Calculated properties

Q: What does RPBE//r2SCAN+rVV10 give for the reaction O-VO(OiPr)2* + H → O-VO(OiPr)* + iPrOH (ligand's removal by a hydrogen atom; following O-H* + VO(OiPr)3 → O-VO(OiPr)2* + iPrOH; the grafted V is bonded to one O of the surface) on SiO₂(101) surface (α-cristobalite) bearing 4.9 OH/nm² as single silanols (1.63 nm² surface cell) (remark: not checked against measurements)?
A: The binding energy before reaction (negative if bound) is 0.05 eV, the overall reaction energy, from separated reactants to separated products is -1.10 eV, the reaction energy to the adsorbed product state, referenced to the separated reactants, before desorption is -1.47 eV and the desorption energy of the volatile product is 0.37 eV.

Q: What does r2SCAN on r2SCAN+rVV10 geometries give for a C atom (bonded to H and 3 F) of intact adsorbed CHF3 on fluorinated monoclinic HfO2(-111), with 18.3 F per nm² (coverage 0.76 per nm²) (remark: the surface is metastable, as it has a lower form)?
A: The net Bader charge of the carbon atom in the ground state is 1.79 e, the net Bader charge of the core-ionized carbon atom, core-hole charge included is 0.90 e and the Bader electrons gained by the adsorbate upon core-hole creation (overestimates the charge transfer) is 0.07.

Q: What does PBEsol (partly with r2SCAN force constants) + T-matrix and Boltzmann transport give for the point defect Sc_In in c-In₂O₃ (In(C2) site, q = +2, without phonon-carrier scattering, n_def = 1e20 cm⁻³) (remark: the same calculation in r2SCAN missed its lab check on dopants that give free carriers; the defect's scattering is probably a little low)?
A: The κL (300 K, defect IFC perturbation only) is 11.3 W/(m K).

Q: What does r2SCAN ΔSCF on r2SCAN+rVV10 geometries give for an N atom (in C2H8N, which has no bond to the surface; bonded to 2 H and 2 C; donating 2 H bonds to O) of reacted HNMe2 (turned into C2H8N (with H from the slab, with no bond to the surface)) on (0001) face of alpha-phase Al₂O₃, hydroxylated to 5.1 terminally bound and 5.1 bridge-bonded OH per nm² (adsorption density 0.73 nm⁻²) (remark: not checked against measurements; other products may be lower)?
A: The N 1s core-level shift relative to N bonded to H and 2 C in gas-phase HNMe2 is 2.63 eV, the initial-state part of the N 1s shift (relative to N bonded to H and 2 C in gaseous HNMe2) is 3.68 eV and the final-state (screening) part of the N 1s shift (relative to N bonded to H and 2 C in gaseous HNMe2) is -1.05 eV.